We ran scalar-relativistic r²SCAN on a two-atom system of uncharged H and Ge in free space (lowest-energy state found, with respect to the isolated atoms) (remark: not checked against measurements) and found that its interatomic potential at 1.2 Å is -1.042 eV and its interatomic potential at 1.3 Å is -2.053 eV.

When a two-atom system of uncharged Na and Sr in free space (lowest-energy state found, with respect to the isolated atoms) is calculated with scalar-relativistic LDA (remark: not checked against measurements), the interatomic potential at 1.1 Å is 57.24 eV, the interatomic potential at 1.2 Å is 40.52 eV, the interatomic potential at 1.3 Å is 28.75 eV, the interatomic potential at 1.4 Å is 20.43 eV, the interatomic potential at 1.5 Å is 14.54 eV and the interatomic potential at 1.6 Å is 10.48 eV.